DFT results

SrZrN2 (space group R-3m) by r²SCAN → electron effective mass 0.27 m_e
BaSrCa4SeTe5 (space group Cm), 1/1 superlattice by r²SCAN (remark: doubtful) → electron effective mass 0.37 m_e
Mn5Fe (space group Cmmm) by GGA-PBEsol (remark: doubtful) → formation energy -0.02 eV/atom
Na2RhSbSe4 (space group P2/m), 1/1 superlattice by LAK (remark: doubtful: it includes the strain energy of another functional's geometry) → formation energy -0.66 eV/atom